Crystal  Space group  Method  Result
monoclinic rubidium silver iodide RbAgI3  #14  DFT-r2SCAN  volume 40.4 Å^3/atom
cubic radium yttrium tantalum oxide Ra2YTaO6  #225  DFT-r2SCAN  enthalpy of formation -3.41 eV/atom
TaB2  R-3m  DFT-r2SCAN  magnetization M 0.00 Bohr magnetons per atom
monoclinic (C12H8Cl)Cl  #4  r2SCAN+D4  calculated energy band gap 2.91 eV
Mg3WN4  Pmn21  DFT-r2SCAN  ρ 5.05 g/cc; energy relative to competing phases -153 meV per atom; cohesion energy 5.11 eV/atom
Ca4Sb2Te  I-42d  r2SCAN+rVV10  ρ 4.20 g/cc; energy relative to competing phases -21 meV per atom; cohesion energy 3.86 eV/atom
Ba2GaTaO6  Fm-3m  DD-r2SCANH with spin-orbit coupling  DD-r2SCANH minimum direct gap minus fundamental gap 0.00 eV
hexagonal lutetium vanadium antimonide Lu6VSb2  #174  DFT-r2SCAN  maximum atomic magnetic moment μ_max 2.76 Bohr magnetons; magnetization 0.17 T; abs((N_↑ − N_↓)/(N_↑ + N_↓)) at E_F 39 %; FM stabilisation energy against the most favourable competing order 20 meV per magnetic atom